First-principles data

crystal, case, functional, remark, oxygen-17 quadrupolar coupling C_Q [MHz]
amorphous InGaZnO4 of low density (5.24 g/cm³), "O atom (bonded to 1 In and 3 Zn at 1.92 to 2.17 Å), defect-free, quenched sample 5", r2SCAN with semicore states, such values missed their lab check; a learned potential made the glass, -2.19